[HSE06] α-quartz SiO2 (P3221), C on Si's site next to Ga on Si's site, charge 0, spin 1/2, about C1 symmetry, nucleus: O with 1 Si at 1.66 Å, with the most spin: ¹⁷O isotropic hyperfine coupling constant = -37.9 MHz, anisotropic ¹⁷O hyperfine coupling constant b (A∥ = a + 2b) = -135 MHz, nuclear quadrupole coupling constant of ¹⁷O = -15.9 MHz, asymmetry parameter η = 0.47, Voronoi atomic spin population ρ = 0.932 electrons, net s-electron spin within the atom's projector augmented-wave sphere = 0.012 electrons
[PBEsol on HSE06 geometries] monoclinic hafnium dioxide, nearest-neighbor H_i–N_i pair, charge +1, spin 1/2, about C1 symmetry, nucleus: O with 3 Hf at 2.05 to 2.16 Å, 2.4 Å from the atom with the most spin (remark: this charge is never the stable one): ¹⁷O isotropic hyperfine coupling constant = -16.4 MHz, anisotropic ¹⁷O hyperfine coupling constant b (A∥ = a + 2b) = -19.0 MHz, nuclear quadrupole coupling constant of ¹⁷O = 0.65 MHz, Voronoi atomic spin population ρ = 0.117 electrons